Calculated properties

compound & space group & case & functional & remark & result \\
\hline
Rb3As & P63/mmc & Si substituting for As, 1 in 6 & PBE & doubtful & density of states within about 0.4 eV of the Fermi level 0.334 states/eV per atom \\
orthorhombic HfZr$_{2}$Ti$_{5}$N$_{4}$ & Amm2, no. 38 & - & LDA & - & density of states within about 0.4 eV of the Fermi level 0.528 states/eV per atom \\
hexagonal Be (beryllium) & P6$_{3}$/mmc, no. 194 & - & WC & - & density of states within about 0.4 eV of the Fermi level 0.067 states/eV per atom \\
monoclinic PbSi$_{5}$Ge$_{4}$C$_{2}$ & Cm, no. 8 & - & rSCAN & - & density of states within about 0.4 eV of the Fermi level 0.089 states/eV per atom \\
α-MgPd3 & I4/mmm & Cd substituting for Pd (site 1 of 3), 4.17% Cd & PBEsol & doubtful & density of states within about 0.4 eV of the Fermi level 0.628 states/eV per atom \\
Ta3NbN4 & Pm & Zr substituting for Ta (site 1 of 3), 16.7% Zr & PBE & - & density of states within about 0.4 eV of the Fermi level 0.320 states/eV per atom \\
orthorhombic RuCuAl$_{12}$ & Amm2, no. 38 & - & r²SCAN+D3(BJ)-ATM & - & density of states within about 0.4 eV of the Fermi level 0.388 states/eV per atom \\
hexagonal TiC (titanium monocarbide) & P6$_{3}$/mmc, no. 194 & - & optB88-vdW & - & density of states within about 0.4 eV of the Fermi level 0.140 states/eV per atom \\
AuCu3-type YSn3 & Pm-3m & Hf substituting for Y, 12.5% Hf & LDA & - & density of states within about 0.4 eV of the Fermi level 0.504 states/eV per atom \\
LiTi3S6 & P-3m1 & Sn substituting for Ti (site 2 of 2), 1 in 9 & GFN1-xTB (tight binding) & doubtful: it relaxed to a cell whose proportions differ from the given one's by over 8% & density of states within about 0.4 eV of the Fermi level 0.733 states/eV per atom \\
cubic K$_{2}$WCl$_{6}$ (dipotassium hexachlorotungstate) & Fm$\bar{3}$m, no. 225 & - & PBEsol & - & density of states within about 0.4 eV of the Fermi level 0.770 states/eV per atom; highest zone-centre vibration of the computed cell 356.9 cm⁻¹ \\
tetragonal Hf$_{6}$TaWC$_{8}$ & I4/mmm, no. 139 & - & PBEsol & - & density of states within about 0.4 eV of the Fermi level 0.251 states/eV per atom; energy of mixing from Hf3TaC4 and Hf3WC4 in the P4/mmm structure -2.986 meV/atom \\
WC-type niobium mononitride & - & neutral vacant nitrogen site (Va$_\text{N}$), 36-atom cell & rSCAN & - & density of states within about 0.4 eV of the Fermi level 0.188 states/eV per atom \\
trigonal Hf$_{4}$Nb$_{2}$CN$_{5}$ & P$\bar{3}$m1, no. 164 & - & LDA & - & density of states within about 0.4 eV of the Fermi level 0.243 states/eV per atom \\
cubic LiPdAl$_{2}$ & Fm$\bar{3}$m, no. 225 & silver replacing lithium (Ag$_\text{Li}$), 1 in 8 & PBEsol & - & density of states within about 0.4 eV of the Fermi level 0.214 states/eV per atom \\
TiSi & Cmmm & Nb substituting for Ti, 1 in 16 & r2SCAN & - & density of states within about 0.4 eV of the Fermi level 0.549 states/eV per atom \\
orthorhombic ThGe$_{2}$ (thorium digermanide) & Cmmm, no. 65 & - & PBEsol & - & density of states within about 0.4 eV of the Fermi level 0.432 states/eV per atom \\
trigonal Ga$_{3}$PSb$_{2}$ & P3m1, no. 156 & neutral gallium-on-antimony antisite (Ga$_\text{Sb}$) (site 2 of 2), 24-atom cell & PBE & doubtful & density of states within about 0.4 eV of the Fermi level 0.182 states/eV per atom \\
tetragonal TiWRh$_{2}$ & P4/mmm, no. 123 & - & PBEsol & - & density of states within about 0.4 eV of the Fermi level 0.855 states/eV per atom \\
monoclinic Ge$_{2}$SiC & Cm, no. 8 & gallium replacing germanium (Ga$_\text{Ge}$) (next to 3 C and 1 Ge), 25% Ga & PBEsol & - & density of states within about 0.4 eV of the Fermi level 0.137 states/eV per atom \\
trigonal ZrSeTe & P3m1, no. 156 & neutral vacant zirconium site (Va$_\text{Zr}$), 27-atom cell & rev-vdW-DF2 & - & density of states within about 0.4 eV of the Fermi level 0.380 states/eV per atom \\
trigonal In$_{3}$P$_{2}$As & P$\bar{3}$m1, no. 164 & silicon replacing phosphorus (Si$_\text{P}$), 1 in 8 & r2SCAN & - & density of states within about 0.4 eV of the Fermi level 0.444 states/eV per atom \\
tetragonal WIrO$_{6}$ & P4/mmm, no. 123 & - & r2SCAN & - & density of states within about 0.4 eV of the Fermi level 0.386 states/eV per atom \\
orthorhombic YRe$_{2}$GeC & Cmcm, no. 63 & - & PBEsol & - & density of states within about 0.4 eV of the Fermi level 0.537 states/eV per atom \\